Simulation summary

crystal	space group	case	theory	remark	result
low-density amorphous InGaZnO4 (4.75 g/cm³)	-	Zn atom (neighbours O at 1.89, 1.96, 1.96 and 2.07 Å; nearest metal Ga at 2.99 Å; 5.54 Å from the defect) at an O vacancy holding one H (charge 0; as H on metal; the missing O was bonded to 2 In and 1 Zn; nearest metals Zn at 1.7 Å, In at 2.3 Å, In at 2.4 Å, Ga at 3.2 Å and Ga at 3.7 Å)	LAK on r²SCAN geometries	a learned potential made the glass; this form is never the stable one in HSE06	spin-up minus spin-down s-electron count in the atomic PAW sphere 0.003 electrons; α minus β p-electron population in the atom's PAW sphere 0.003 electrons; nd↑ − nd↓ in the atom's PAW sphere 0.003 electrons
amorphous In-Ga-Zn oxide (In:Ga:Zn = 4:2:3)	-	O atom (bonded to 3 In and 1 Zn; 3.11 Å from the defect) at an O vacancy holding one H (charge -1; as H on metal; the missing O was bonded to 3 In and 1 Zn; nearest metals In at 1.9 Å, In at 2.2 Å, In at 2.2 Å, In at 2.4 Å and Zn at 2.9 Å)	r²SCAN	not checked against measurements; a learned potential made the glass; it may ionize in a larger cell; metals trap two of the electrons, and in HSE06 such forms are almost never as stable as charge +1; without the cell's charged background, about 0.2 eV higher per unit of positive charge; with the core hole its sign may differ	O 1s binding energy shift in the initial-state approximation, relative to the O mean in the pristine film -0.11 eV; initial-state contribution to the O 1s binding energy shift, referenced to the same atom with no defect present 0.07 eV
Al on Ga's site with added F near the interface of amorphous SiO2 on amorphous InGaZnO4 (model 2)	-	distance from interface 1 into the amorphous InGaZnO4: 4.1 Å	r²SCAN	one site in one model; the glass itself may hold the carrier; includes a wider rearrangement of the stack; the same calculation in HSE06 missed its lab check	Fermi level above the amorphous InGaZnO4 VBM at which charge states +1 and -1 have equal formation energy 0.20 eV
dissociation of adsorbed SiCl2CH3 to adsorbed CH3 and SiCl2 on Si-terminated TiSi(210) (lattice constants b < c < a)	-	-	rev-vdW-DF2	not checked against measurements	reaction energy relative to isolated adsorbed species, without coadsorbate interactions 0.68 eV
bare Ru(0001)	-	isopropoxodimethylaluminium adsorbed on a full inhibitor layer of butanethiol (bound by BuSH → C4H9S* + ½ H2; 5.7 per nm²), 1.57 nm² cell	rev-vdW-DF2//r²SCAN+rVV10	not checked against measurements	E_ads of the molecule (negative = bound) -0.38 eV
α-cristobalite SiO2(101) with 4.9 single silanols per nm²	-	surface O atom (bonded to Si, and to B of the adsorbate; 0.3 Å below the adsorbate-free surface's top heavy atom) beside the adsorbed product of the step O-H* + B2H6 → O-B2H5* + H2, coverage 0.61 per nm²	r²SCAN on r²SCAN+rVV10 geometries	the product may have lower forms	atoms-in-molecules (AIM) charge on O in the ground state -1.61 e; q_Bader(O) with the core hole (hole charge included) -0.91 e
CH2NH_ads → CH2N_ads + H_ads on silicon-terminated NbSi2(10-12)	-	-	RPBE//rev-vdW-DF2	not checked against measurements; the surface itself rearranges	reaction energy relative to isolated adsorbed species, without coadsorbate interactions -0.22 eV
ferroelectric LiNbO3	R3c	interstitial Mo	HSE	a lower state may be missing; a further charge may be stable; this method missed its lab check	lowest thermodynamically stable charge state 0.00 e
non-crystalline Al2O3 with 7.2 surface OH groups per square nanometer	-	reaction [C4H12NSi]* + Mo(C6H6)2 → [C4H12NSi]Mo(C6H6)* + C6H6 at a full inhibitor layer of bis(dimethylamino)dimethylsilane (bound by SiMe2(NMe2)2 + H* → SiC4H12N* + C2H7N; 1.8 per nm²), simulation cell cross-section 1.11 nm²	r²SCAN+rVV10	not checked against measurements; from a constrained structure, not a true saddle; one patch of a glass that a learned potential made; the slab has a lower form; the true top may be higher	Ea from the adsorbed state 2.41 eV
hydroxylated monoclinic ZrO2(-111), with 4.5 bridging OH per nm²	-	tetrakis(dimethylamido)hafnium adsorbed on a full inhibitor layer of trimethoxy(propyl)silane (bound by Si(nPr)(OMe)3 + H* → SiC5H13O2* + CH4O; 2.3 per nm²), 1.33 nm² cell, gas at 10 Pa	transition-state theory on HSE06-D3(BJ)//r²SCAN+rVV10	not checked against measurements; with estimated vibrations	log10 θ_mol,eq (fractional, non-reactive) at 250 °C -8.8
monoclinic HfO2	-	S_O-F_O, charge +1, on the O site with 3 Hf at 2.04 to 2.14 Å, atom: F with 3 Hf at 2.19 to 2.32 Å, 5 O at 2.47 to 2.71 Å and 1 S at 2.65 Å, part of the defect	PBEsol ΔSCF on r²SCAN geometries	such values missed their lab check, which had only other elements	F 1s core-level binding energy shift relative to substitutional F on the O site in charge state +1 -0.51 eV
O-terminated TiN(111) with 1 ML O on the sites of the next N layer and H on 1/3 of the O atoms	-	reaction O-H* + MoF6 → O-MoF5* + HF, simulation cell cross-section 0.93 nm²	r²SCAN+rVV10	-	partial charge of the reacting H atom at the transition state from Bader analysis 0.69 e; partial charge of the reacting Mo atom at the transition state from Bader analysis 2.90 e; partial charge of the reacting F atom at the transition state from Bader analysis -0.66 e